{"formula": "Ru₂Y(100)", "sg": "Fd3̄m", "xc": "DFT (r2SCAN)", "γ_surf [J/m²]": 2.12}